At the GLLB-SC level, AlSiO3 (P-31m) (remark: doubtful: the result may have an error that comes from the set-up or the analysis) shows a calculated lowest direct band-gap energy E<sub>dir</sub> of 8.813 eV.
According to r²SCANh, MgCdZn2S4 (I-42m) (+0.75% biaxial strain in the (001) plane) has a calculated lowest direct band-gap energy E<sub>dir</sub> of 3.177 eV.
According to M11, orthorhombic C<sub>4</sub>H<sub>11</sub>NO<sub>2</sub>Te (Pmn2<sub>1</sub>, no. 31) (pressure: 6 GPa) has a calculated lowest direct band-gap energy E<sub>dir</sub> of 8.793 eV.
At the DFT (r2SCAN) level, orthorhombic AlPd<sub>2</sub>Sr<sub>2</sub> (Fdd2, no. 43) (-1% biaxial strain parallel to (001)) shows a calculated band gap of 0.0 eV.